DFT results

| compound | space group | case | theory | remark | result |
|---|---|---|---|---|---|
| Fe3CoB4 | Pm, no. 6 | biaxial ε_∥ = -1.5%, (001) plane | DFT (PBE) | - | first-shell Co bond distance (max.) 2.146 Å; out-of-plane strain ε_⊥ for the (001) orientation 1.742 % |
| Fe4Co | Fmmm, no. 69 | uniaxial strain ε = -1.5% along [100] | DFT (PBEsol) | - | first-shell Co bond distance (max.) 2.415 Å; strain averaged over the two transverse directions 0.547 % |
| Cs2CoSe2 | Ibam, no. 72 | biaxial ε_∥ = +0.8%, (100) plane | DFT (PBEsol) | not the ground state | first-shell Co bond distance (max.) 2.404 Å; out-of-plane strain ε_⊥ for the (100) orientation -0.646 % |
| Co3Ni2Si10 | C2/m | -1.5% biaxial strain in the (001) plane | DFT (PBEsol) | - | first-shell Co bond distance (max.) 2.301 Å; out-of-plane strain ε_⊥ for the (001) orientation 1.469 % |
| WCo7 | Pmm2, no. 25 | biaxial ε_∥ = +1%, (100) plane | DFT (PBE) | - | first-shell Co bond distance (max.) 2.663 Å; out-of-plane strain ε_⊥ for the (100) orientation -0.796 % |
| RuCo4Si10 | C2/m, no. 12 | uniaxial strain ε = -0.75% along [010] | DFT (PBE) | - | first-shell Co bond distance (max.) 2.391 Å; strain averaged over the two transverse directions 0.279 % |